Q: What does DFT-PBEsol give for Nb1 Pd2 Si2 W1 [P21/m]?
A: The density of states within about 0.4 eV of the Fermi level is 0.492 states/eV per atom, the shear modulus (Hill average) is 84.58 GPa, the Young's modulus (Hill average) is 224.5 GPa, the Poisson's ratio (Hill average) is 0.327, the longitudinal speed of sound in a polycrystal is 5.624 km/s and the transverse speed of sound in a polycrystal is 2.852 km/s.

Task: estimate the DFT (r2SCAN) result for a Sb substitutional on Sn (SbSn) in La2 Sn2 Sr1 [P4/mbm] (1 in 12).
Answer: substitution energy -1.03 eV

Q: What does hybrid DFT (HSE06) give for C1 Ni6 Zn2 [Fm-3m]?
A: The calculated band gap is 0.00 eV.

Task: estimate the vdW-DF-cx+U+SOC result for Mg2 Ni1 O4 Zn1 [Cmmm] (remark: not the ground state).
Answer: magnetic moment 0.25 μB/atom

Q: What does r2SCAN+SOC give for a neutral C vacancy (next to 6 Ti) in Ti5TaAl2C4 [P-3m1] (48-atom cell)?
A: The density of states within about 0.4 eV of the Fermi level is 0.370 states/eV per atom.

Task: estimate the hybrid DFT (HSE06) result for the neutral Kr interstitial (Kr(i)) in Au3 Rb1 Si1 [R3] (35-atom cell, from the pure elements) (remark: doubtful: it includes the strain energy of another functional's geometry).
Answer: formation energy 3.72 eV

Q: What does DFT (LDA) give for Pb3SnTeSSe2 [C2/m]?
A: The calculated band gap is 0.22 eV.

Q: What does MN15-L give for In3 Pd2 [P-3m1]?
A: The density of states within about 0.4 eV of the Fermi level is 0.286 states/eV per atom.